Calculated properties

Crystal	Symmetry	Case	Theory	Ionization energy [eV]
CaAuSb(101̄0) surface	P6₃mc	4.0 Å thick layer	PBEsol	3.72
Ca3N2	P-3m1	(11-20) surface, 9.6 Å film	PBEsol	2.92
ordered In₀.₈Ga₀.₂P₀.₈As₀.₂(100) surface	Imm2	4.1 Å thick layer	HSE06	5.59
SrMg2F6	P-31m	(11-20) surface, 10.5 Å film	r2SCAN	8.78
In5NP3As	R3m	(11-20) surface, 6.1 Å film	HSE06	5.59
CuAsO2	P-1	sheet, 1 layer	rVV10	4.66
In₂S(101̄0) surface	P31m	5.7 Å thick layer	LDA	4.19
Ba₂AuP(112̄0) surface	R3m	11.4 Å thick layer	BEEF-vdW	3.13
BaAgBiTe₃(010) surface	P2₁/m	4.5 Å thick layer	r²SCAN+rVV10	4.91
CdO	-	(101) film, about 10 Å thick, with Zn for the outermost Cd	r2SCAN	5.90
LaScO3	P-6m2	(11-20) surface, 11.9 Å film	r2SCAN	5.06
MgSnO₂(100) surface	Ama2	14.5 Å thick layer	r2SCAN	4.64
K₂Pd₃Te₄(001) surface	Fmmm	6.7 Å thick layer	mTASK	3.20
Th₂N₂Se(112̄0) surface	P3̄m1	4.0 Å thick layer	r2SCAN	4.16
Ba₅Bi₂O₂(010) surface	C2/m	11.1 Å thick layer	HSE06	2.44
Sc₂S₃(010) surface	Fddd	7.7 Å thick layer	HSE06	6.08